Computed values

substitutional As on one Si site 1.9 Å below the Si-terminated PtSi(011) surface, axes b < a < c by rev-vdW-DF2 (remark: this method missed its lab check on pure metals; metastable, as the impurity lies lower away from the site) -> formation energy of substitutional As at the Si site relative to AsH3(g) − 3/2 H2(g) and Si(s) 0.22 eV, E_seg (vs. equivalent site 5.1 Å deep, negative when this site is preferred) -0.11 eV
adsorbed Nb(CO)3 on Si-terminated NbSi2(10-12) by rev-vdW-DF2 -> net charge of the adsorbed species by Bader analysis 0.22 e, ΔΦ (after minus before adsorption) at one adsorbate per 1.53 nm² 0.16 eV, highest unscaled harmonic adsorbate frequency ω_max 1980 cm^-1
4H-SiC, interstitial H (H_i), 4H polytype, charge 0, spin 1/2, about C3v symmetry, nucleus: Si with 4 C at 1.88 to 1.89 Å, 3.95 Å from the atom with the most spin, mean of 3 alike by HSE06 (remark: this charge is never the stable one; the isotropic part lacks core polarization) -> isotropic HFCC of ²⁹Si -29.4 MHz, A_dip(²⁹Si) (A∥ = A_iso + 2A_dip) -3.42 MHz
gas-phase dissociation InCpMe2⁺ → InMe2⁺ + Cp by ωB97M-V//ωB97X-D3(BJ) (remark: not checked against measurements) -> reaction energy for dissociation at 0 K 0.97 eV
O-doped layered hexagonal Al0.67Sc0.33N, held flat, with O on 12.5% of anion sites and 4.17% of cation sites vacant for compensation, stress-free, one quasi-random Al30Sc16N42O6 cell by LDA (remark: not checked against measurements) -> a-axis lattice constant 3.408 Å, unit-cell dimension along the c axis 4.218 Å
Si(100)-(2×1), with one H on each dimer atom, reaction Si-H* + SiH3Me → Si-SiH2Me* + H2 (SiH3Me = methylsilane), 1.18 nm² cell by r²SCAN+rVV10 -> H-H separation at the saddle point (bond formed in the reaction) 0.80 Å, Si-Si separation at the saddle point (bond formed in the reaction) 3.71 Å, shorter of the two scissile silicon–hydrogen bond distances at the transition state 2.10 Å, longer of the two scissile Si–H bond lengths in the TS geometry 2.41 Å, lower limit of the transition-state imaginary frequency 324 cm^-1
hexafluoroacetylacetone (enol) adsorbed on bare anatase TiO2(101), coverage 0.86 per nm², intact by HSE06-D3//r²SCAN+rVV10 (remark: not checked against measurements; at best metastable, as a reacted form is lower in r2SCAN+rVV10) -> adsorption energy, defined as E(adsorbate/surface) − E(surface) − E(free adsorbate) -1.10 eV
gaseous Ti(O)H⁻, triplet, anion of: hydridooxotitanium by PBE0-D3(BJ)//ωB97X-D3(BJ) (remark: the singlet is spin-contaminated, so the true gap is probably about twice this) -> triplet-to-singlet electronic energy change 0.11 eV
CF2 on Si0.5Ge0.5(100)-(2×1):H, one H on every dimer atom, coverage 0.82 per nm², intact by r²SCAN+rVV10 (remark: not checked against measurements; one random arrangement of the alloy; at best metastable, as a reacted form is lower in r2SCAN+rVV10) -> adsorption energy, defined as E(adsorbate/surface) − E(surface) − E(free adsorbate) -0.22 eV
silyl-transfer reaction TiBr4 + Si2H6 → Ti(SiH3)Br3 + SiH3Br in the gas phase by ωB97X-D3(BJ) -> ΔS of reaction at 1 bar and 298 K 18.4 J/(mol K), ΔZPE of reaction 1.3 kJ/mol
pristine (-111) facet of m-HfO2, surface Hf atom (bonded to 6 O, and to Cl of the adsorbate; 1.3 Å below the adsorbate-free surface's top heavy atom; one of 2 alike) beside intact adsorbed BCl3, coverage 0.76 per nm² by HSE06 ΔSCF on r²SCAN+rVV10 geometries (remark: its lab check passed, but had no case like this; its calibration, in a metal, may not carry over; less sure for a transition metal in a compound) -> Hf 4f7/2 BE (vs. E_vac of the adsorbate-free surface, one-point calibration to experiment) 21.68 eV
amorphous Si3N4 with 4.3 NH2 and 4.3 NH per nm², reaction NH2* + aniline → NHPh* + NH3 (surface group's replacement), 1.16 nm² cell by HSE06-D3(BJ)//r²SCAN+rVV10 (remark: one patch of a glass that a learned potential made) -> calculated gap between the highest occupied and lowest unoccupied levels of the unreacted thin slab (surface states included) 4.34 eV, E_HOMO − E_vac of the slab before the reaction step -5.18 eV, pre-reaction slab LUMO (vs. vacuum) -0.83 eV